First-principles data

## AlNi(10-10) (R-3m), 3.9 Å slab
PBEsol results
mean nearest-neighbour distance: 2.376 Å
geometric slab thickness excluding atomic radii: 2.631 Å
minimum distance between any two atoms: 2.350 Å

## TaLi<sub>2</sub>SbN<sub>4</sub>(010) (C2/m), 4.6 Å slab
LDA results
mean nearest-neighbour distance: 2.022 Å
geometric slab thickness excluding atomic radii: 3.127 Å
minimum distance between any two atoms: 1.960 Å

## wurtzite BN(10-10), 6.6 Å slab
r2SCAN results
mean nearest-neighbour distance: 1.419 Å
geometric slab thickness excluding atomic radii: 6.904 Å
minimum distance between any two atoms: 1.419 Å

## Mo<sub>2</sub>Ta<sub>2</sub>CN(100) (I-4m2), 6.5 Å slab
PBEsol results
mean nearest-neighbour distance: 2.081 Å
geometric slab thickness excluding atomic radii: 4.749 Å
minimum distance between any two atoms: 2.014 Å

## CdO(110) (F-43m), 5.4 Å slab
PBEsol results
mean nearest-neighbour distance: 2.100 Å
geometric slab thickness excluding atomic radii: 3.594 Å

## wurtzite BP(10-10) (P6<sub>3</sub>mc), 8.3 Å slab
PBEsol results
mean nearest-neighbour distance: 1.900 Å
geometric slab thickness excluding atomic radii: 6.451 Å
minimum distance between any two atoms: 1.828 Å

## (0001) As$_{2}$Cd$_{2}$Eu surface (No. 164), 7.1 Å thick
PBEsol results
mean nearest-neighbour distance: 2.711 Å
geometric slab thickness excluding atomic radii: 4.685 Å
minimum distance between any two atoms: 2.610 Å

## LuSe, (110)-cut slab, thickness of about 10 Å, with substitution of the outermost Lu by Sn
PBEsol results
mean nearest-neighbour distance: 2.778 Å
thickness excluding van der Waals radii: 9.556 Å
nearest-neighbor distance between a substituted site and the rest of the film: 2.898 Å

## CoMo, (101)-cut slab, ~8 Å thick ({111} of the parent cubic lattice), outermost Co replaced by Ni
PBEsol results
mean nearest-neighbour distance: 2.530 Å
thickness excluding van der Waals radii: 6.336 Å
nearest-neighbor distance between a substituted site and the rest of the film: 2.531 Å

## ScS, (110)-cut slab, thickness of about 11 Å, with substitution of the outermost Sc by Lu
PBEsol results
mean nearest-neighbour distance: 2.557 Å
thickness excluding van der Waals radii: 9.406 Å
nearest-neighbor distance between a substituted site and the rest of the film: 2.530 Å

## hexagonal RhB(10-10), 5.8 Å slab
PBEsol results
mean nearest-neighbour distance: 2.050 Å
geometric slab thickness excluding atomic radii: 4.696 Å
minimum distance between any two atoms: 1.932 Å

## NiPtGeSi(100) (Pmn2<sub>1</sub>), 7.0 Å slab
PBEsol results
mean nearest-neighbour distance: 2.329 Å
geometric slab thickness excluding atomic radii: 5.583 Å
minimum distance between any two atoms: 2.224 Å

## Y<sub>6</sub>I<sub>5</sub>Cl, freestanding sheet
r2SCAN results
mean nearest-neighbour distance: 2.998 Å
thickness excluding van der Waals radii: 7.084 Å
lattice parameter along the a axis: 6.843 Å
avg. distance from Cl to its 3 NNs: 2.763 Å
avg. distance from I to its 3 NNs: 3.120 Å

## SnSSe (P3m1), freestanding sheet, 3 layers thick
PBE+D3(BJ) results
mean nearest-neighbour distance: 2.642 Å
thickness excluding van der Waals radii: 14.94 Å
mean interlayer distance: 5.931 Å

## CuSn4 (Ccce), (110) surface, 8.5 Å film
PBE results
mean nearest-neighbour distance: 2.702 Å
geometric slab thickness excluding atomic radii: 7.253 Å
minimum distance between any two atoms: 2.676 Å

## CoFeB<sub>2</sub>(010) (Pmc2<sub>1</sub>), 3.9 Å slab
PBE results
mean nearest-neighbour distance: 1.865 Å
geometric slab thickness excluding atomic radii: 2.778 Å
minimum distance between any two atoms: 1.678 Å

## Pt<sub>2</sub>S<sub>2</sub>SeTe(010) (Cm), 5.6 Å slab
LDA results
mean nearest-neighbour distance: 2.377 Å
geometric slab thickness excluding atomic radii: 3.661 Å
minimum distance between any two atoms: 2.262 Å

## CuPt-ordered In2AsSb (R3m), (11-20) surface, 6.7 Å film
PBEsol results
mean nearest-neighbour distance: 2.682 Å
geometric slab thickness excluding atomic radii: 5.196 Å
minimum distance between any two atoms: 2.615 Å

## Nb<sub>2</sub>TaCN<sub>2</sub>(010) (Immm), 4.4 Å slab
LDA results
mean nearest-neighbour distance: 2.141 Å
geometric slab thickness excluding atomic radii: 2.526 Å
minimum distance between any two atoms: 2.065 Å

## AlGaSeS, sheet
PBE results
mean nearest-neighbour distance: 2.391 Å
thickness excluding van der Waals radii: 4.775 Å
lattice parameter along the a axis: 3.708 Å
b: 6.429 Å
avg. distance from Al to its 4 NNs: 2.413 Å
avg. distance from Ga to its 4 NNs: 2.486 Å

## Li2NbBiO6 (R-3), (11-20) surface, 10.4 Å film
PBEsol results
mean nearest-neighbour distance: 1.945 Å
geometric slab thickness excluding atomic radii: 9.713 Å
minimum distance between any two atoms: 1.767 Å

## Al<sub>3</sub>P<sub>2</sub>As(010) (Imm2), 17.6 Å slab
PBEsol results
mean nearest-neighbour distance: 2.368 Å
geometric slab thickness excluding atomic radii: 16.05 Å
minimum distance between any two atoms: 2.329 Å

## RuNiGeSi (P21), (001) surface, 4.6 Å film
PBEsol results
mean nearest-neighbour distance: 2.342 Å
geometric slab thickness excluding atomic radii: 3.609 Å
minimum distance between any two atoms: 2.310 Å

## Ca<sub>4</sub>AsSbO(100) (I4mm), 9.1 Å slab
PBEsol results
mean nearest-neighbour distance: 2.544 Å
geometric slab thickness excluding atomic radii: 7.153 Å
minimum distance between any two atoms: 2.254 Å